compound & system & method & remark & zinc-67 quadrupolar coupling C_Q [MHz] & asymmetry η$_Q$ of the quadrupole coupling tensor \\
\hline
low-density a-InGaZnO$_4$ (ρ = 5.24 g/cm³) & Zn atom (bonded to 4 O; 3.39 Å from the defect) at an O vacancy holding one H (charge +1; as H on metal; the missing O was bonded to 1 Ga and 2 Zn; nearest metals Ga at 1.6 Å, Zn at 2.0 Å, Zn at 2.1 Å, Zn at 3.4 Å and Ga at 3.6 Å) & r2SCAN & such values missed their lab check; a learned potential made the glass & -17.7 & 0.72 \\